First-principles data

phonons alone in PBEsol, with the spins held in order, at 300 K run on Fe8N (I4/mmm) finished: phonon-limited electrical resistivity at 300 K = 30.50 μΩ-cm, electron mean free path due to electron-phonon scattering at 300 K = 5.2 nm [expt.: Fe8N (α''-martensite, bct, I4/mmm): resistivity 30 μΩ cm (film)]